Computed values

We ran DFT-r2SCAN on PdPtS2 (P42/m) and found that its magnetization M is 0.00 Bohr magnetons per atom.

We ran DFT-r2SCAN on La2ScIn (P4/mmm) and found that its magnetization M is 0.00 Bohr magnetons per atom.